Simulation summary

| compound | system | functional | remark | result |
|---|---|---|---|---|
| am-SiO2 with a surface OH concentration of 4.1 per nm² | C atom (in a molecule with no bond to the surface; bonded to 3 H and Ga; C-Ga 1.96 Å) of intact adsorbed GaMe3, θ = 0.69 nm⁻² | r²SCAN on r²SCAN+rVV10 geometries | one small patch, and a learned potential made the glass; the surface is metastable, as it has a lower form | Bader charge on C in the ground state -0.45 e; final-state partial charge on C from Bader analysis, including the charge of the core hole -1.25 e; screening electrons gained by the adsorbate with the core hole (Bader count, which overstates charge transfer) 0.07 |
| O(2×1)/Mo(110) with threefold-hollow adsorption at θ_O = 0.5 | F atom (bonded to 2 Mo of the surface; one of 2 alike) of reacted SF6 (split into F3S (on O) and 3 × F (on Mo)), θ = 0.89 nm⁻² | PBEsol ΔSCF on r²SCAN+rVV10 geometries | not checked against measurements; other products may be lower | F 1s CLS vs. S-bonded F in gas-phase SF6 (WF of the adsorbate-free surface added) -5.54 eV |